DFT results

Crystal  Case  Functional  Computed minimum direct band gap [eV]
Bi₅SbSeTe₈  2D sheet, biaxial strain ε∥ = -1%  HSE06@PBE  1.533